Calculated properties

Crystal	Symmetry	Case	Functional	Remark	Apparent carrier concentration from the magnitude of the mean Hall coefficient at 295 K [×10²² cm⁻³]	Hall mobility μ_H at 295 K per nanometer of mean free path [cm²/(V s)]
LaNi5P3	Cmcm	r2SCAN structure, axes a < c < b	r2SCAN + Boltzmann transport with a constant mean free path	this method missed its lab check	3.97	0.876
AlAuLu	P-62m, #189	relaxed using the r2SCAN functional	r2SCAN + Boltzmann transport with a constant mean free path	this method missed its lab check; so anisotropic that a polycrystal's value can lie far from the mean	1.39	2.75
β-MgPd3	Pm-3m	r2SCAN structure	r2SCAN + Boltzmann transport with a constant mean free path	this method missed its lab check; the bands' parts of the mean Hall coefficient nearly cancel, so unequal scattering could change even its sign	26.6	0.285
InAuLu	P-62m, #189	relaxed using the r2SCAN functional	LAK + Boltzmann transport with a constant mean free path	the same calculation in r2SCAN missed its lab check; so anisotropic that a polycrystal's value can lie far from the mean	0.320	8.09
Cr5B3	I4/mcm	r2SCAN structure	HSE06 + Boltzmann transport with a constant mean free path	the same calculation in r2SCAN missed its lab check	3.16	2.13
orthorhombic molybdenum hemicarbide	-	r²SCAN geometry, a < c < b setting	LAK + Boltzmann transport with a constant mean free path	the same calculation in r2SCAN missed its lab check	6.39	0.917
Ti6O	P-31c, #163	relaxed using the r2SCAN functional	LAK + Boltzmann transport with a constant mean free path	the same calculation in r2SCAN missed its lab check	2.59	1.01
Rh2CaSi2	I4/mmm, #139	relaxed using the r2SCAN functional	LAK + Boltzmann transport with a constant mean free path	the same calculation in r2SCAN missed its lab check; the mean Hall coefficient's sign depends on the scattering that is assumed	12.1	0.310
Sn5La2	Cmmm, #65	r²SCAN geometry, a < c < b setting	r2SCAN + Boltzmann transport with a constant mean free path	this method missed its lab check; the bands' parts of the mean Hall coefficient nearly cancel, so unequal scattering could change even its sign; so anisotropic that a polycrystal's value can lie far from the mean	1.31	1.78
Li2Ta3N5	C2/m	r2SCAN structure, axes b < c < a	r2SCAN + spin-orbit coupling + Boltzmann transport with a constant mean free path	the same calculation in r2SCAN missed its lab check; so anisotropic that a polycrystal's value can lie far from the mean	1.19	2.30
HgPd	P213, #198	relaxed using the r2SCAN functional	r2SCAN + spin-orbit coupling + Boltzmann transport with a constant mean free path	the same calculation in r2SCAN missed its lab check	3.98	1.13
hexagonal ZrP	P63/mmc	r2SCAN structure	HSE06 + Boltzmann transport with a constant mean free path	the same calculation in r2SCAN missed its lab check	0.571	4.18